Calculated properties

The (112) surface of Cu6ZnFe2Sn3S12 [I-4] was studied in r²SCAN (remark: perhaps lowered by a distortion), where its surface energy γ equals 0.47 J/m^2.
The (110) surface of gadolinium iridium silicide GdIrSi3 [I4mm, #107] was studied in r²SCAN, where its surface energy γ equals 1.50 J/m^2.
Within r²SCAN, the Ti5GeSi2 (001) surface [I4/mcm, #140] is found to have a surface energy γ of 2.01 J/m^2.
The (001) surface of Ba4Nb3O10 [I4/mmm] was studied in r²SCAN, where its surface energy γ equals 0.48 J/m^2.
Within r²SCAN, the (100) surface of silver lead sulfide Ag2PbS3 [P21/c, #14] is found to have a surface energy γ of 0.15 J/m^2.
Within r²SCAN, the (110) surface of NiSi2 [Fm-3m] (no spin) is found to have a surface energy γ of 1.22 J/m^2.
The (11-23) surface of TiW7 [R-3m] was studied in r²SCAN+rVV10, where its surface energy γ equals 4.16 J/m^2.
Within r²SCAN, the pyrochlore Mn2Sc2O7 (110) surface is found to have a surface energy γ of 1.51 J/m^2.
Within r²SCAN, the (0001) surface of Fe10Al6B [P-31m] is found to have a surface energy γ of 1.95 J/m^2.
Within r²SCAN, the zinc blende InN (110) surface is found to have a surface energy γ of 1.53 J/m^2.
Within r²SCAN, the (010) surface of platinum tin telluride PtSnTe [Pca21, #29] is found to have a surface energy γ of 0.51 J/m^2.
Within r²SCAN+rVV10, the (11-28) surface of La-Zn-Sn compound LaZnSn [P63/mmc, #194] is found to have a surface energy γ of 1.17 J/m^2.
Within r²SCAN, the (101) surface of calcium gallium sulfide Ca2Ga2S5 [Pbca, #61] is found to have a surface energy γ of 0.59 J/m^2.
The (101) surface of Hf-Ir-Al compound HfIrAl5 [P4/mmm, #123] was studied in r²SCAN, where its surface energy γ equals 1.64 J/m^2.
The (001) surface of rubicline (RbAlSi3O8) was studied in r²SCAN, where its surface energy γ equals 1.19 J/m^2.
Within r²SCAN+rVV10, the (110) surface of sodium neodymium bromide NaNdBr4 [P2/c, #13] is found to have a surface energy γ of 0.24 J/m^2.
Within r²SCAN+rVV10, the (310) surface of TlHClF [Ima2] is found to have a surface energy γ of 0.24 J/m^2.
Within r²SCAN, the (110) surface of titanium telluride Ti5Te4 [I4/m, #87] is found to have a surface energy γ of 0.31 J/m^2.
Within r²SCAN, the (210) surface of Al2SiTe [Pna21] is found to have a surface energy γ of 0.67 J/m^2.
The (100) surface of rubidium strontium bismuth oxide RbSr2BiO5 [Immm, #71] was studied in r²SCAN, where its surface energy γ equals 0.74 J/m^2.
The (20-21) surface of Ca-Zn compound CaZn5 [P6/mmm, #191] was studied in r²SCAN, where its surface energy γ equals 1.04 J/m^2.
Within r²SCAN, the (021) surface of lithium erbium germanide LiEr4Ge4 [Pnma, #62] is found to have a surface energy γ of 1.26 J/m^2.
the spinel ZnIn2O4 (100) surface [Fd-3m, #227] was studied in r²SCAN (remark: may be polar), where its surface energy γ equals 1.53 J/m^2.
Within r²SCAN, the (101) surface of calcium copper arsenide CaCuAs [Pnma, #62] is found to have a surface energy γ of 0.76 J/m^2.
The (21-31) surface of La-Ni-Cu compound LaNi4Cu [P-6m2, #187] was studied in r²SCAN, where its surface energy γ equals 1.80 J/m^2.
Within r²SCAN, the (10-12) surface of KLiS [P63/mmc] is found to have a surface energy γ of 0.48 J/m^2.
the A-type Nd2O3 (10-11) surface was studied in r²SCAN+rVV10, where its surface energy γ equals 1.43 J/m^2.
the A15 V3Si (110) surface [Pm-3n, #223] was studied in GGA-PBEsol, where its surface energy γ equals 2.87 J/m^2.
The (112) surface of magnesium zinc sulfide MgZnS2 [P-4m2, #115] was studied in r²SCAN+rVV10, where its surface energy γ equals 0.72 J/m^2.
Within r²SCAN, the high-temperature La2WO6 (010) surface is found to have a surface energy γ of 0.65 J/m^2.
the ErZnAsO (101) surface [P4/nmm, #129] was studied in r²SCAN+rVV10, where its surface energy γ equals 1.19 J/m^2.
Within r²SCAN+rVV10, the (11-20) surface of HoIr3Ge7 [R-3c] is found to have a surface energy γ of 1.61 J/m^2.